According to transition-state theory on r2SCAN+rVV10, HfI4 adsorbed on bare cubic TaN(100), distorted (10 Pa gas pressure, 1.54 nm² cell) (remark: not checked against measurements; a structure isn't fully relaxed; the ideal slab's distortion is peculiar to this cell) has a log₁₀ of the equilibrium fractional surface coverage of the undissociated molecule at 250 °C, reactions excluded of 0.0.

At the transition-state theory on optB88-vdW//r2SCAN+rVV10 level, MoO2Cl2 adsorbed on a full inhibitor layer of ethanol (bound by EtOH + OH* → C2H5O* + H2O; 5.4 per nm²), less one molecule per cell, on a-Al2O3 with an OH site density of 7.2 sites/nm² (10 Pa gas pressure, 1.11 nm² cell) (remark: not checked against measurements; one patch of a glass that a learned potential made; the slab has a lower form; with estimated vibrations) shows a log₁₀ of the equilibrium fractional surface coverage of the undissociated molecule at 400 °C, reactions excluded of -6.6.

At the transition-state theory on HSE06-D3(BJ)//r2SCAN+rVV10 level, tricarbonyl(trimethylenemethane)ruthenium adsorbed on a full inhibitor layer of (3-aminopropyl)triethoxysilane (bound by APTES + H* → SiC7H18NO2* + C2H6O; 1.4 per nm²), less one molecule per cell, on amorphous SiO2 with 4.1 OH per nm² (1.45 nm² cell, gas at 10 Pa) (remark: not checked against measurements; one patch of a glass that a learned potential made; the slab has a lower form; with estimated vibrations) shows a log₁₀ of the equilibrium fractional surface coverage of the undissociated molecule at 250 °C, reactions excluded of -6.0.

According to transition-state theory on rev-vdW-DF2//r2SCAN+rVV10, dicarbonyl(cyclopentadienyl)cobalt adsorbed on a full inhibitor layer of aniline (bound by aniline → C6H6N* + ½ H2; 1.9 per nm²), less one molecule per cell, on bare Ru(0001) (1.57 nm² cell, gas at 10 Pa) (remark: not checked against measurements; with estimated vibrations) has a log₁₀ of the equilibrium fractional surface coverage of the undissociated molecule at 250 °C, reactions excluded of 0.0.

At the transition-state theory on optB88-vdW//r2SCAN+rVV10 level, tetrakis(dimethylamido)hafnium adsorbed on a full inhibitor layer of ethanol (bound by EtOH + OH* → C2H5O* + H2O; 5.6 per nm²), less one molecule per cell, on Cu2O(100) model of the Cu native oxide, with 5.6 bridging OH sites per nm² (10 Pa gas pressure, 1.43 nm² cell) (remark: not checked against measurements; with estimated vibrations) shows a log₁₀ of the equilibrium fractional surface coverage of the undissociated molecule at 250 °C, reactions excluded of -7.8.

According to transition-state theory on r2SCAN+rVV10, bis(ethylcyclopentadienyl)ruthenium adsorbed on a full inhibitor layer of isopropanol (bound by iPrOH → C3H7O* + ½ H2; 5.0 per nm²) on clean (100)-oriented TiN surface (10 Pa gas pressure, 1.78 nm² cell) (remark: not checked against measurements; its electronic state is in doubt; with estimated vibrations) has a log₁₀ of the equilibrium fractional surface coverage of the undissociated molecule at 250 °C, reactions excluded of -9.7.

According to transition-state theory on rev-vdW-DF2//r2SCAN+rVV10, tetrakis(dimethylamido)hafnium adsorbed on a full inhibitor layer of N,N-dimethylaniline (bound by PhNMe2 → C8H10N* + ½ H2; 2.0 per nm²), less one molecule per cell, on bare W(110) surface (10 Pa gas pressure, 1.48 nm² cell) (remark: not checked against measurements; with estimated vibrations) has a log₁₀ of the equilibrium fractional surface coverage of the undissociated molecule at 250 °C, reactions excluded of -11.2.

At the transition-state theory on r2SCAN+rVV10 level, tetrakis(dimethylamido)molybdenum adsorbed on a full inhibitor layer of butanethiol (bound by BuSH → C4H9S* + ½ H2; 5.9 per nm²) on bare Mo(110) (1.54 nm² cell, gas at 10 Pa) (remark: not checked against measurements; with estimated vibrations) shows a log₁₀ of the equilibrium fractional surface coverage of the undissociated molecule at 250 °C, reactions excluded of -11.2.

According to transition-state theory on ωB97M-V//r2SCAN+rVV10, tetrakis(dimethylamido)hafnium adsorbed on a full inhibitor layer of (dimethylamino)trimethylsilane (bound by SiMe3(NMe2) + H* → SiC3H9* + C2H7N; 3.0 per nm²) on hydroxylated m-ZrO2(-111) surface (4.5 bridging OH/nm²) (10 Pa gas pressure, 1.33 nm² cell) (remark: not checked against measurements; with estimated vibrations) has a log₁₀ of the equilibrium fractional surface coverage of the undissociated molecule at 250 °C, reactions excluded of -8.6.

According to transition-state theory on HSE06-D3(BJ)//r2SCAN+rVV10, MoCl5 adsorbed on a full inhibitor layer of CF3COOH (bound by CF3COOH + NH2* → C2O2F3* + NH3; 3.4 per nm²) on NH2/NH-terminated amorphous Si3N4 (4.3 NH2/nm², 4.3 NH/nm²) (10 Pa gas pressure, 1.16 nm² cell) (remark: not checked against measurements; one patch of a glass that a learned potential made; the slab has a lower form; with estimated vibrations) has a log₁₀ of the equilibrium fractional surface coverage of the undissociated molecule at 400 °C, reactions excluded of -8.7.

According to transition-state theory on HSE06-D3(BJ)//r2SCAN+rVV10, SiH2Cl2 adsorbed on Ge(100)-(2×1), with one H on each dimer atom (1.28 nm² cell, gas at 10 Pa) (remark: not checked against measurements) has a log₁₀ of the equilibrium fractional surface coverage of the undissociated molecule at 250 °C, reactions excluded of -8.1.

At the transition-state theory on rev-vdW-DF2//r2SCAN+rVV10 level, tetrakis(dimethylamido)hafnium adsorbed on a full inhibitor layer of acetic acid (bound by AcOH → C2H3O2* + ½ H2; 6.7 per nm²), less one molecule per cell, on bare Cu(111) surface (10 Pa gas pressure, 1.48 nm² cell) (remark: not checked against measurements; with estimated vibrations) shows a log₁₀ of the equilibrium fractional surface coverage of the undissociated molecule at 250 °C, reactions excluded of -10.4.

According to transition-state theory on HSE06-D3(BJ)//r2SCAN+rVV10, MoO2Cl2 adsorbed on a full inhibitor layer of (dimethylamino)trimethylsilane (bound by SiMe3(NMe2) + H* → SiC3H9* + C2H7N; 2.5 per nm²) on a-HfO2 with an OH site density of 6.7 sites/nm² (10 Pa gas pressure, 1.19 nm² cell) (remark: not checked against measurements; one patch of a glass that a learned potential made; with estimated vibrations) has a log₁₀ of the equilibrium fractional surface coverage of the undissociated molecule at 400 °C, reactions excluded of -3.3.